Calculated properties

crystal, symmetry, system, theory, remark, result
ordered Al0.25Ga0.75N, Pmm2, -, r2SCAN, without LO-TO splitting, highest phonon wavenumber at q = 0 (without LO–TO splitting) 733 cm⁻¹
In3BN2P2, P-4m2, ε_biax = -1.5% in the (001) plane, HSE06, -, lowest zone-center optical phonon frequency (negative if imaginary) 73.51 cm⁻¹